C in Fd-3m, S on C's site next to S on C's site, charge -1, spin 1/2, about Cs symmetry, nucleus: S with 6 C at 1.66 to 2.10 Å and 1 S at 2.35 Å, part of the defect and with the most spin; r²SCAN on HSE06 geometries (remark: the isotropic part lacks core polarization); isotropic ³³S hyperfine coupling a 251 MHz; axial ³³S hyperfine coupling b (A∥ = a + 2b) 28.1 MHz